Computed values

At the HSE06 level, the (100) facet of scandium ruthenium cobalt phosphide ScRuCoP2 (space group I-4m2) (slab thickness = 5.7 Å) shows a workfunction of 4.5 eV.

At the HSEsol level, the (001) facet of Ir-Co compound IrCo8 (space group I4/mmm) (slab thickness = 7.0 Å) (remark: doubtful: the cells may be in different spin or electronic states, so their differences needn't come from the stated change) shows a workfunction of 4.3 eV.

According to PBEsol, the (10-10) facet of Pd-Ag-Sn compound Pd2AgSn2 (space group P-3m1) (slab thickness = 7.8 Å) has a workfunction of 4.5 eV.

At the r2SCAN level, the (110) facet of La-Sc-Zn compound LaSc5Zn4 (space group P4/mmm) (slab thickness = 9.4 Å) shows a workfunction of 3.6 eV.

According to LDA, the (100) surface of In2Sn5 (space group Immm) (8.5 Å film) has a workfunction of 4.1 eV.

At the HSE06 level, a (001) film of Ir2Rh (about 11 Å thick, with Ag for the outermost Rh) shows a workfunction of 5.1 eV.

At the TM level, the (110) surface of TaCu2Al (space group P4/mmm) (8.1 Å film) shows a workfunction of 4.4 eV.

At the SG4 level, the (100) facet of Nb-Pt-Ga compound Nb6PtGa (space group I4/mmm) (slab thickness = 11.9 Å) shows a workfunction of 4.5 eV.

At the PBEsol level, the (100) surface of MgYAl4 (space group Immm) (4.5 Å film) shows a workfunction of 4.1 eV.

At the r2SCAN level, the (10-10) facet of Mg-Ni-In compound Mg2Ni3In (space group P63/mmc) (slab thickness = 8.8 Å) shows a workfunction of 3.9 eV.

At the PBEsol level, the (100) facet of Nb-Rh-Ni compound NbRhNi (space group Amm2) (slab thickness = 9.6 Å) shows a workfunction of 4.5 eV.

According to LDA, the (001) facet of cobalt nickel silicide CoNiSi (space group Pnma) (slab thickness = 10.5 Å) has a workfunction of 4.8 eV.

According to r2SCAN+rVV10, the (10-10) facet of lanthanum iron gallium germanide La3FeGa3Ge2 (space group P-62m) (slab thickness = 18.5 Å) has a workfunction of 2.9 eV.

At the v2-sregTM level, the (10-10) facet of Ba-Ag-Al compound BaAg2Al (space group P63/mmc) (slab thickness = 11.9 Å) shows a workfunction of 2.9 eV.

At the r2SCAN level, the (10-10) surface of Y3PtAu2In3 (space group P-62m) (6.6 Å film) shows a workfunction of 3.4 eV.

At the r2SCAN level, the (100) facet of hafnium zirconium niobium nitride Hf2Zr2Nb3N7 (space group C2/m) (slab thickness = 9.9 Å) shows a workfunction of 3.1 eV.

According to r2SCAN+SOC, the (001) surface of Zr2ZnN (space group Cmcm) (4.4 Å film) has a workfunction of 3.3 eV.

According to vdW-DF-C09, the (110) facet of Fe-Co-Pd-Ni compound FeCoPdNi (space group P4mm) (slab thickness = 7.2 Å) has a workfunction of 4.6 eV.

At the HSE06 level, the (10-10) surface of Ca2Mg3Zn (space group P63/mmc) (10.6 Å film) shows a workfunction of 3.2 eV.

At the r2SCAN level, a (100) surface slab of La-Ir compound La3Ir (slab thickness of about 11 Å) shows a workfunction of 2.9 eV.

According to r2SCAN+SOC, the (10-10) facet of scandium palladium phosphide ScPdP (space group P-62m) (slab thickness = 11.3 Å) has a workfunction of 2.9 eV.

At the r2SCAN level, the (010) surface of Y2Al (space group Pnma) (7.6 Å film) shows a workfunction of 3.6 eV.

At the HISS level, a (100) film of ScHf2Zn9 (about 8 Å thick (on the ordered crystal's own axes), with Hg for the outermost Zn) shows a workfunction of 4.4 eV.

According to LDA, the (100) facet of barium aluminum germanide BaAl2Ge2 (space group I4/mmm) (slab thickness = 6.4 Å) has a workfunction of 4.2 eV.